DFT results

H-passivated Ge(100)-2×1 surface (one H per dimer atom) relative to amorphous Al₂O₃ with 7.2 OH groups per nm², initial uptake of SiH2Cl2 with no inhibitor, precursor supplied at 10 Pa; transition-state theory on ωB97M-V//r2SCAN+rVV10 (no better than guessing on published processes) (remark: r2SCAN+rVV10 missed its lab check on sticking probabilities; first steps on ideal surfaces, not a film's selectivity; one patch of a glass that a learned potential made; the limits are for a further step that takes 1 s or no time; the slab has a lower form; this approach missed its lab check on selectivity; uptake on Al2O3 may be too high); log10(uptake rate on H-terminated Ge / uptake rate on Al₂O₃) at 400 °C (lower bound): -15.4; log10(uptake rate on H-terminated Ge / uptake rate on Al₂O₃) at 500 °C (lower bound): -13.7; log10(uptake rate on H-terminated Ge / uptake rate on Al₂O₃) at 600 °C (lower bound): -12.3; upper bound on log10 of the ratio of the uptake rate on H-terminated Ge to that on Al₂O₃ at 400 °C: -12.7; upper bound on log10 of the ratio of the uptake rate on H-terminated Ge to that on Al₂O₃ at 500 °C: -11.4; upper bound on log10 of the ratio of the uptake rate on H-terminated Ge to that on Al₂O₃ at 600 °C: -10.3